formula, symmetry, system, functional, remark, result
MoCu3, P4/mmm, -, BEEF-vdW, -, formation energy 0.13 eV per atom
Ca2PdAuP2, P-6m2, -, PBEsol, -, K0 84 GPa
TiVMo2N2, Imm2, -, r2SCAN, -, a 4.200 Å; b 4.204 Å; c lattice constant 7.772 Å; calculated density 7.712 g/cm3; nearest-neighbor distance averaged over all atoms 2.066 Å
Li5Ga4, P-3m1, -, HSE06, -, computed Eg 0.00 eV
Y3Pt2Zn, P4/mmm, on the lattice of Y3Co2Zn, r2SCAN, without LO-TO splitting, highest phonon wavenumber at q = 0 (without LO–TO splitting) 192 1/cm
NbVSe5, C2, -, HSE06, -, mean atomic volume 23.7 A^3/atom
Ag2CdHfSe2Te2, Fmm2, -, PBEsol, -, mean atomic volume 29.5 A^3/atom
Sn2PtS3Se3, P3m1, +1.2% uniaxial strain along [0001], r²SCAN+rVV10, -, energy relative to the unstrained structure 0.238 meV atom⁻¹; tension-positive uniaxial stress 0.272 GPa
Ga3BN3P, P3m1, -, PBEsol, -, formation energy -0.53 eV per atom
Ba2Ca2SiGeS8, Pm, -, evGW0@r²SCAN, -, computed minimum direct band gap 4.606 eV
MgHg4S4Se, R3m, +1.6% biaxial strain in the (0001) plane, r²SCAN+D3(BJ), -, energy relative to the unstrained structure 3.738 meV atom⁻¹; average in-plane stress (σxx + σyy)/2 (tensile > 0) 1.461 GPa
Ba4SbBiO, I4mm, -, SevenNet-0 (machine-learned potential), without LO-TO splitting, highest phonon wavenumber at q = 0 (without LO–TO splitting) 208 1/cm